Simulation summary

Calculations on a two-dimensional structure of Sn₃Se₃S (space group P2₁/m) (2 layers) with rVV10 yield a cleavage energy of 0.65 J/m². With optB88-vdW, we obtain for In₃AlAs₄ (indium aluminum arsenide) (space group R3̄m) a density of states within about 0.4 eV of the Fermi level of 0.479 states/eV per atom.